Calculated properties

| formula | space group | theory | remark | result |
|---|---|---|---|---|
| orthorhombic ThNi2RuBe2 | Cmmm, orthorhombic | r2SCAN meta-GGA | - | ρ 9.74 g/cm3; signed distance to the hull of all other phases (positive above) 19 meV atom⁻¹; cohesive energy (E_coh) 5.33 eV/atom; N(EF) 0.45 per eV per atom |
| CdCl2(0001) [R-3m] with a HfRu(111) [Pm-3m] overlayer | - | r2SCAN+rVV10 | this method failed a lab check: work of separation | work of separation W_sep 1.13 J/m² |
| Fm-3m PbF2(110) on P-4m2 InGaAs2(100) [zincblende (110)] | - | r2SCAN+rVV10 with HSE06 band edges | - | valence band offset ΔEv (positive if lower in InGaAs2) -3.43 eV; conduction band offset ΔEc (positive if lower in InGaAs2) 1.43 eV |
| TiO2(101) [I41/amd]/Na2Te(110) [Fm-3m] stack | - | r2SCAN+rVV10 with HSE06 band edges | - | valence band offset ΔEv (positive if lower in Na2Te) -2.73 eV; conduction band offset ΔEc (positive if lower in Na2Te) -1.86 eV |